Calculated properties

When the reaction PH3(g) → PH2* + H* (dissociative adsorption) at the two atoms of one dimer (bare Si and bare Si) on clean silicon (001) surface with a 2×1 reconstruction (lateral cell area of 2.36 nm²) is calculated with rev-vdW-DF2//r²SCAN+rVV10 (remark: not checked against measurements), the pre-reaction adsorption energy, negative when bound is -1.14 eV and the overall reaction energy, from the separated reactants to the product is -2.14 eV.